First-principles data

Br3 Cl3 Pt1 Ra1 (Cm, No. 8) | mBEEF | cell volume per atom 31.9 Å3/atom
Co3 Fe1 N8 Sr4 (Cm, No. 8) | DFT (PBEsol) | cell volume per atom 13.5 Å3/atom
Al1 Ga2 Pd2 (P-3m1, No. 164) | r2SCAN meta-GGA | cell volume per atom 16.0 Å3/atom
MnFe (P-3m1) | MACE-MPA-0 (machine-learned potential) | cell volume per atom 10.5 Å3/atom
Ca1 N4 Na1 Ta2 (P2/m, No. 10) | PET-MAD-S 1.6 (machine-learned potential) | cell volume per atom 11.9 Å3/atom
Al6 Co1 Pt1 Rh4 (Amm2, No. 38) | PET-OMat-S (machine-learned potential) | cell volume per atom 13.4 Å3/atom
silicon telluride (P-31m, No. 162) | rVV10 | cell volume per atom 29.2 Å3/atom
S3 Sc1 Zr1 (P-6c2, No. 188) | HISS | cell volume per atom 21.7 Å3/atom
Hf2WSi2 (P4/mbm) | DFT (PBEsol) | cell volume per atom 16.3 Å3/atom
CsRbH2BrCl3 (C2) | PET-OMat-S (machine-learned potential) | cell volume per atom 31.4 Å3/atom
Pd4 Zn5 Zr1 (P4/mmm, No. 123) | MACE-MPA-0 (machine-learned potential) | cell volume per atom 15.3 Å3/atom
Al1 Cu1 Ni1 Zr1 (F-43m, No. 216) | DFT (PBEsol) | cell volume per atom 14.3 Å3/atom